{"compound": "clean Si(001)-2x1", "system": "reaction SiHCl3(g) → SiCl3* + H* (dissociative adsorption) at neighbouring atoms of two dimers in one row (bare Si and bare Si), surface cell area 2.36 nm²", "method": "r²SCAN+rVV10", "ΔE_ZPE of the intrinsic activation barrier (adsorbed state → TS) [eV]": -0.05, "zero-point energy correction to the transition-state energy relative to the separated reactants [eV]": -0.04, "zero-point energy correction to the adsorption energy before reaction [eV]": 0.01}
{"compound": "GaAs(110), with one OH on each top Ga and one H on each top As", "system": "etch step *Ga + *AsH + HF(g) + HF(g) → *Ga-F + *AsH-H + HF(g) (HF splitting its H-F bond over Ga and AsH, with a second HF as the proton's relay), 1.35 nm² cell", "method": "r²SCAN+rVV10", "remark": "the surface is metastable, as it has a lower form", "change in zero-point energy from the adsorbed state to the transition state [eV]": -0.11, "zero-point energy correction to the transition-state energy, relative to the separated reactants [eV]": 0.04, "zero-point-energy correction to the reactant co-adsorption energy before reaction [eV]": 0.15, "zero-point contribution to the reaction energy with reactants and products both at infinite separation [eV]": 0.01}
{"compound": "clean Si(001)-2×1, strained by −3.0% in its plane", "system": "reaction In (adatom) + Si (top layer) → In (top layer) + Si (adatom) (an adatom's exchange into the top layer), 2.22 nm² cell", "method": "r²SCAN+rVV10", "change in activation barrier due to zero-point energy [eV]": -0.04, "zero-point energy correction to the reaction energy [eV]": -0.01}
{"compound": "β-Si3N4(0001) with 6.0 NH2 and 6.0 NH per nm²", "system": "etch step (*N)2(*NH)SiF + HF(g) → (*N)2SiF2···*NH2 (HF adding across the Si-N back bond (to *NH); biaxially strained by +4%), 1.62 nm² cell", "method": "r²SCAN+rVV10", "vibrational zero-point correction to ΔE‡ with respect to the pre-reaction adsorption complex [eV]": 0.03, "ZPE correction to the transition-state energy relative to the separated reactants [eV]": 0.10, "ZPE correction to the reactant adsorption energy [eV]": 0.06, "ΔZPE of reaction, from isolated reactants to product [eV]": 0.14}
{"compound": "otherwise clean Si0.5Ge0.5(001)-(2×1) strained to the Si lattice constant (−2.0%)", "system": "reaction SiH2CH3* → SiH2* + CH3* (decomposition of an adsorbed fragment; the group's CH3 moves to a surface Si atom that is three or more bonds from its site, and its Si atom bonds to a surface Ge atom that is two bonds from its site) at the two atoms of one dimer (Si-SiH2CH3 and Si-H), surface cell area 2.36 nm²", "method": "r²SCAN+rVV10", "remark": "one random arrangement of the alloy", "zero-point correction to the activation barrier, from the start of the path [eV]": -0.05}
{"compound": "a-SiO2 with 4.1 OH/nm²", "system": "reaction O-H* + O-ZnMe* → (O)2Zn* + CH4 (later ligand exchange; following O-H* + ZnMe2 → O-ZnMe* + CH4; the grafted Zn is bonded to one O of the surface), surface cell area 1.45 nm²", "method": "r²SCAN+rVV10", "remark": "one patch of a glass that a learned potential made", "change in activation barrier due to zero-point energy [eV]": -0.12}
{"compound": "fluorinated α-Al2O3(1-102), with 8.2 terminal F and 8.2 bridging F per nm²", "system": "etch step *AlF3 + HF(g) → *AlF3-F + H (on 1 O) (HF splitting its H-F bond), 1.22 nm² supercell", "method": "r²SCAN+rVV10", "remark": "the saddle covers only a later part of the step; the surface is metastable, as it has a lower form", "vibrational zero-point correction to ΔE‡ with respect to the pre-reaction adsorption complex [eV]": -0.03, "ZPE correction to the transition-state energy relative to the separated reactants [eV]": 0.04}
{"compound": "AlN(0001), with three F for every four top Al atoms", "system": "etch step *AlF + HF(g) → *AlF-F + H (on 1 N) (HF splitting its H-F bond), initial N–Al bond lengths of 1.91, 1.91, 1.91 and 1.91 Å for one N at the site, 1.00 nm² cell", "method": "r²SCAN+rVV10", "remark": "the polar slab has an unscreened field; the saddle covers only a later part of the step", "vibrational zero-point correction to ΔE‡ with respect to the pre-reaction adsorption complex [eV]": -0.07, "ZPE correction to the transition-state energy relative to the separated reactants [eV]": 0.00}
{"compound": "(111)-oriented germanium in which every top surface atom carries one F atom", "system": "etch step (*Ge)3GeF + HF(g) → (*Ge)2GeF2 + *GeH (HF breaking the Ge-Ge back bond), 1.25 nm² supercell", "method": "r²SCAN+rVV10", "vibrational zero-point correction to ΔE‡ with respect to the pre-reaction adsorption complex [eV]": -0.14}
{"compound": "bare anatase TiO2(101)", "system": "ligand transfer O* + NbF5 → O-NbF4* + F*, which hands F to a top Ti atom (originally bonded to 5 O), 1.55 nm² cell", "method": "r²SCAN+rVV10", "change in zero-point energy from the adsorbed state to the transition state [eV]": 0.00, "zero-point energy correction to the transition-state energy, relative to the separated reactants [eV]": 0.02, "zero-point correction to the adsorption energy before reaction [eV]": 0.01, "ΔZPE of reaction (separated reactants → product) [eV]": 0.02}
{"compound": "clean 2×1 surface of pseudomorphic Si0.25Ge0.75(001) with the Si in-plane lattice parameter (in-plane strain −3.0%)", "system": "reaction AsH3(g) → AsH2* + H* (dissociative adsorption) at the two atoms of one dimer (bare Si and bare Si), surface cell area 2.36 nm²", "method": "r²SCAN+rVV10", "remark": "one random arrangement of the alloy", "ΔE_ZPE of the intrinsic activation barrier (adsorbed state → TS) [eV]": -0.09, "zero-point energy correction to the transition-state energy relative to the separated reactants [eV]": -0.01, "zero-point energy correction to the adsorption energy before reaction [eV]": 0.07, "ΔZPE of reaction (separated reactants → product) [eV]": 0.06}
{"compound": "bilayer-stepped 4H-SiC(0001), otherwise H-saturated", "system": "reaction SiH3* + H* → SiH2* + H2(g) (elimination from an adsorbed fragment; the group's H leaves with the other site's H, and its Si atom bonds to that site) at two neighbouring atoms of a step's edge (C-SiH3 and C-H), surface cell area 2.62 nm²", "method": "r²SCAN+rVV10", "zero-point correction to the activation barrier, from the start of the path [eV]": -0.15, "ΔE_ZPE of the reaction, with the products at infinite separation [eV]": -0.25}
{"compound": "bare AlAs(110) surface", "system": "reaction Mg (adatom) + Al (top layer) → Mg (top layer) + Al (adatom) (an adatom's exchange into the top layer), surface cell area 1.36 nm²", "method": "r²SCAN+rVV10", "remark": "its electronic state is in doubt", "change in activation barrier due to zero-point energy [eV]": 0.00}
{"compound": "Al(111) whose terrace holds 3.6 H atoms per nm²", "system": "etch step *AlH2 + *H → AlH3(g) (the Al is an adatom, and takes H from the terrace), surface unit cell of 1.10 nm²", "method": "r²SCAN+rVV10", "remark": "the saddle may be that of another motion", "change in zero-point energy from initial state to transition state [eV]": -0.02}
{"compound": "clean Si(001)-2×1 terminated by a monolayer of Ge", "system": "reaction P (adatom) + Ge (top layer) → P (top layer) + Ge (adatom) (an adatom's exchange into the top layer), surface cell area 2.36 nm²", "method": "r²SCAN+rVV10", "change in activation barrier due to zero-point energy [eV]": -0.02, "zero-point energy correction to the reaction energy [eV]": 0.00}
{"compound": "unrelaxed (coherent) Ge0.875Sn0.125(001)-(2×1) layer with the in-plane lattice of Ge, −1.9% strain, H-terminated surface", "system": "reaction H* + H* → H2(g) (recombinative desorption) at the two atoms of one dimer (Ge-H and Ge-H), surface cell area 2.56 nm²", "method": "r²SCAN+rVV10", "remark": "one random arrangement of the alloy", "change in activation barrier due to zero-point energy [eV]": -0.12, "ΔE_ZPE of the reaction, with the products at infinite separation [eV]": -0.13}
{"compound": "bixbyite In2O3(111) ALD starting surface with 3.4 bridging hydroxyls (OH) per nm²", "system": "reaction O-H* + O-ZnEt* → (O)2Zn* + C2H6 (later ligand exchange; following O-H* + ZnEt2 → O-ZnEt* + C2H6; the grafted Zn is bonded to one O and one OH of the surface), surface cell area 1.78 nm²", "method": "r²SCAN+rVV10", "remark": "the saddle covers only part of the step", "change in activation barrier due to zero-point energy [eV]": -0.10}
{"compound": "clean silicon (001) 2×1 surface with one arsenic atom in the nearest like top-layer site not bonded to the site", "system": "reaction AsH3(g) → AsH2* + H* (dissociative adsorption) at the two atoms of one dimer (bare Si and bare Si), surface cell area 2.36 nm²", "method": "r²SCAN+rVV10", "remark": "the adsorbed state is at another site", "ΔE_ZPE of the intrinsic activation barrier (adsorbed state → TS) [eV]": -0.08, "zero-point energy correction to the adsorption energy before reaction [eV]": 0.07}
{"compound": "clean amorphous InGaZnO4 surface", "system": "reaction H2 → H* + H* (dissociative adsorption), 1.16 nm² surface cell", "method": "r²SCAN+rVV10", "remark": "one patch of a glass that a learned potential made", "ΔZPE‡ relative to the adsorbed pre-reaction complex [eV]": 0.01, "zero-point energy correction to the transition-state energy relative to the separated reactants [eV]": 0.10, "zero-point energy correction to the adsorption energy before reaction [eV]": 0.09}
{"compound": "hydroxylated m-ZrO2(-111), OH_br density = 4.5 nm⁻² (br = bridging)", "system": "reaction O-Zr(C5H5)(NMe2)2* → O-Zr(C5H5)(NMeCH2)* + HNMe2 (hydrogen transfer between ligands; following O-H* + ZrCp(NMe2)3 → O-Zr(C5H5)(NMe2)2* + HNMe2; the grafted Zr is bonded to two O of the surface), surface cell area 1.33 nm²", "method": "r²SCAN+rVV10", "change in activation barrier due to zero-point energy [eV]": -0.13, "ΔE_ZPE of the reaction, with the products at infinite separation [eV]": -0.10}
{"compound": "hydroxylated monoclinic HfO2(-111), with 2.3 terminal OH and 2.3 bridging OH per nm²", "system": "reaction O-H* + Ir(acac)3 → O-Ir(acac)2* + Hacac (first ligand exchange), 1.31 nm² cell", "method": "r²SCAN+rVV10", "remark": "crowded by its periodic images", "ΔE_ZPE of the intrinsic activation barrier (adsorbed state → TS) [eV]": -0.01}
{"compound": "otherwise hydrogen-terminated silicon (001)-(2×1) with one gallium atom in the nearest equivalent top site not bonded to the reaction site", "system": "reaction SiHCl3(g) → SiHCl2* + Cl* (dissociative adsorption) at the two atoms of one dimer (bare Si and bare Si), bare Ga (no H), cell area 2.36 nm²", "method": "r²SCAN+rVV10", "ΔE_ZPE of the intrinsic activation barrier (adsorbed state → TS) [eV]": -0.02, "zero-point energy correction to the transition-state energy relative to the separated reactants [eV]": -0.01, "zero-point energy correction to the adsorption energy before reaction [eV]": 0.01, "ΔZPE of reaction (separated reactants → product) [eV]": 0.03}
{"compound": "pseudomorphic Si0.75Ge0.25(001)-2×1 on the Si lattice (−1.0% strain), with co-adsorbed H on sites surrounding the reaction site", "system": "reaction Si2H6(g) → SiH3* + SiH3* (dissociative adsorption; SiH3 goes to the Si atom and SiH3 to the Ge atom) at the two atoms of one dimer (bare Si and bare Ge), surface cell area 2.36 nm²", "method": "r²SCAN+rVV10", "remark": "one random arrangement of the alloy", "ΔE_ZPE of the intrinsic activation barrier (adsorbed state → TS) [eV]": -0.06, "zero-point energy correction to the transition-state energy relative to the separated reactants [eV]": -0.03, "zero-point energy correction to the adsorption energy before reaction [eV]": 0.03, "ΔZPE of reaction (separated reactants → product) [eV]": 0.04}
{"compound": "amorphous HfOF2", "system": "ligand transfer F* + Hhfac → hfac* + HF, which hands hfac to a top Hf atom (originally bonded to 6 F), 1.39 nm² cell", "method": "r²SCAN+rVV10", "remark": "one site of one small amorphous model", "change in zero-point energy from the adsorbed state to the transition state [eV]": -0.08, "zero-point energy correction to the transition-state energy, relative to the separated reactants [eV]": -0.08, "zero-point correction to the adsorption energy before reaction [eV]": -0.01, "zero-point contribution to the reaction energy with reactants and products both at infinite separation [eV]": -0.12}
{"compound": "H-covered Ge(001) with 2×1 reconstruction, in which the first atom is dimerized with one C atom", "system": "reaction H* + H* → H2(g) (recombinative desorption) at neighbouring atoms of two dimers in one row (Ge-H and Ge-H), surface cell area 2.56 nm²", "method": "r²SCAN+rVV10", "change in activation barrier due to zero-point energy [eV]": -0.09, "ΔE_ZPE of the reaction, with the products at infinite separation [eV]": -0.15}
{"compound": "H-terminated Si(001)-(2×1) except at the reaction site", "system": "reaction Si2H6(g) → SiH3* + SiH3* (dissociative adsorption; SiH3 goes to the P atom and SiH3 to the Si atom) at the two atoms of one dimer (bare Si and bare P), surface cell area 2.36 nm²", "method": "r²SCAN+rVV10", "ΔE_ZPE of the intrinsic activation barrier (adsorbed state → TS) [eV]": -0.06, "zero-point energy correction to the transition-state energy relative to the separated reactants [eV]": -0.03, "zero-point energy correction to the adsorption energy before reaction [eV]": 0.03, "ΔZPE of reaction (separated reactants → product) [eV]": 0.05}
{"compound": "Mo(110) with 0.9 O per nm² on its terrace", "system": "etch step *MoO2 + *O → MoO3(g) (the Mo is an adatom, and takes O from the terrace), 1.12 nm² cell", "method": "r²SCAN+rVV10", "change in zero-point energy from initial state to transition state [eV]": -0.04, "ZPE(separated products) − ZPE(reactants) [eV]": -0.02}
{"compound": "hydroxylated wurtzite ZnO(0001) with 5.6 bridging OH/nm²", "system": "reaction O-H* + SiMe3(NMe2) → O-SiMe3* + HNMe2 (first ligand exchange), surface cell area 1.08 nm²", "method": "r²SCAN+rVV10", "remark": "a more strongly bound state lies off this path; the polar slab has an unscreened field", "ΔE_ZPE of the intrinsic activation barrier (adsorbed state → TS) [eV]": -0.03, "zero-point energy correction to the adsorption energy before reaction [eV]": 0.02}
{"compound": "clean Si(001)-2×1 terminated by a monolayer of Ge", "system": "reaction Ga (second layer) + Ge (top layer) → Ga (top layer) + Ge (second layer) (direct exchange between the top two layers; the two bonded atoms swap places directly, with no adatom or vacancy to help), surface cell area 2.36 nm²", "method": "r²SCAN+rVV10", "zero-point correction to the activation barrier (from an intermediate) [eV]": -0.03, "zero-point energy correction to the reaction energy [eV]": -0.01}